DFT results

Sc2MnS in Cmcm, no. 63 by r2SCAN => electronic density of states near the Fermi level (within about 0.2 eV) 0.808 states/eV per atom
ordered Ge0.5Si4.5C in P3m1, no. 156, constrained to the SnSi9C2 lattice by LDA => electronic density of states near the Fermi level (within about 0.4 eV) 0.126 states/eV per atom